rhombohedral C$_5$P$_4$ (R3c) by rVV10 → hole conductivity effective mass (directional harmonic mean) 1.282 m_e, modulus of rigidity (Hill average) 3.87 GPa, E$_{Hill}$ 10.14 GPa, c$_{11}$ 12.69 GPa, c$_{12}$ 8.68 GPa
TaZr2TiN4 (Pmm2) by r²SCAN → volume per atom 11.0 Å³/atom
In2Ga2NP2As (Pmm2) by OFR2 → volume per atom 20.5 Å³/atom
tetragonal LiSr$_2$AgO$_4$ (P4/mmm), uniaxial strain ε = -1.5% along [001] by HSE → softest optical mode frequency at q = 0 (negative if unstable) 101.9 1/cm
rhombohedral Cd$_6$ZnTe$_7$ (R3m) by B3LYP+SOC → calculated direct gap E$_g$,dir 1.390 eV
Sc2IrAg (Fm-3m), on the lattice of Sc2IrCu by GGA-PBEsol → EPC constant λ 0.253, electron mean free path λ (300 K) 11.61 nm
hexagonal TiMoAl (P6$_3$/mmc) by SCAN+rVV10 → density of states within about 0.2 eV of the Fermi energy 0.515 states/eV per atom
rhombohedral Cd$_3$HgSb$_4$As$_3$P (R3m) by GGA-PBEsol → ΔH$_f$ 0.11 eV per atom
Sr2CdBi2 (Cmc21) by GW (G₀W₀@r2SCAN) → calculated VBM–CBM gap 0.50 eV
tetragonal Ta$_2$AsPO$_{10}$ (P$\bar{4}$m2) by HSE06+BSE → binding energy of the lowest zero-momentum exciton 0.985 eV, excitation energy of the lowest-lying bright excitonic state 5.065 eV, real part of the complex refractive index at 589 nm with excitonic effects 2.063
tetragonal LaCu$_4$Ag$_2$ (I4/mmm) by HSE → calculated VBM–CBM gap 0.00 eV
ScNi5Al4 (P4/mmm) by MACE-MPA-0 (machine-learned potential) → c$_{44}$ 83.62 GPa, polycrystalline Poisson's ratio ν (Hill average) 0.328, polycrystalline longitudinal sound velocity 6.229 km s⁻¹, transverse sound velocity v$_t$ of the polycrystalline aggregate 3.152 km s⁻¹, Θ$_D$ (elastic) 450.2 K
trigonal Ni$_9$InSb$_2$ (P$\bar{3}$m1) by r²SCAN (remark: without LO-TO splitting) → highest Γ-point phonon frequency 265 1/cm
tetragonal V$_5$MoSi$_2$ (P$\bar{4}$m2) by r²SCAN (remark: doubtful: the average over energy may be far from the value at the Fermi level itself, and can even change the other way) → density of states within about 0.2 eV of the Fermi energy 1.172 states/eV per atom
monoclinic Ag$_3$In$_2$GaS$_6$ (C2/m) by GGA-PBEsol (remark: doubtful: it relaxed to a cell whose proportions differ from the given one's by over 8%) → volume per atom 22.3 Å³/atom
rhombohedral Cs$_3$PS$_3$ (R3m), uniaxial strain ε = -1.5% along [1$\bar{1}$00] by DD-RSH-CAM → calculated VBM–CBM gap 4.28 eV
SrLuAgSe3 (Cmcm) by DFT-LDA → volume per atom 23.2 Å³/atom
tetragonal Y$_2$HfC$_3$ (I4/mmm) by r²SCAN → phonon resistivity ρ$_{ph}$ perpendicular to c at room temperature 16.24 uOhm cm, e-ph resistivity at room temperature (I ∥ c) 21.82 uOhm cm, EPC constant λ 0.615, electron mean free path λ (300 K) 5.338 nm
CoPdAg2In (P3m1) by MACE-MPA-0 (machine-learned potential) → softest optical mode frequency at q = 0 (negative if unstable) 67.70 1/cm
hexagonal F (P6$_3$/m), at 4 GPa by GW (G₀W₀@PBEsol) → calculated VBM–CBM gap 9.78 eV
tetragonal Sc$_3$RhZn$_2$ (P4/mmm) by PET-OMat-S (machine-learned potential) → modulus of rigidity (Hill average) 40.50 GPa, E$_{Hill}$ 105.4 GPa, c$_{11}$ 125.7 GPa, c$_{12}$ 72.76 GPa, c$_{13}$ 71.84 GPa, c$_{33}$ 112.8 GPa
δ-Ni$_2$Al$_3$ by optPBE-vdW → ΔH$_f$ -0.63 eV per atom; vs observed: formation enthalpy = -282.6 kJ/mol (δ)
orthorhombic Rb$_2$Na$_2$MgZn$_3$As$_4$ (Fmm2) by HSE → mean bond length at the Zn site for 4-fold coordination 2.622 Å
monoclinic TlAlPAs (Cm) by PET-OMat-S (machine-learned potential) (remark: without LO-TO splitting) → highest Γ-point phonon frequency 397 1/cm